First-principles data

Cs2MgBr4 (I4/mmm) by r2SCAN -> electron effective mass m* 0.38 m_e
ThCo, (001)-oriented film, ~8 Å thick, outermost Co replaced by Ir by PBEsol -> calculated band gap E_g 0.0 eV
cubic FrTlCl3 (#225) by HISS -> calculated lowest direct band-gap energy E_dir 2.999 eV, m_h* (harmonic average over directions) 0.553 m_e
cubic KF(110) surface (#221), slab thickness = 9.0 Å by LDA -> CBM depth below vacuum 0.9 eV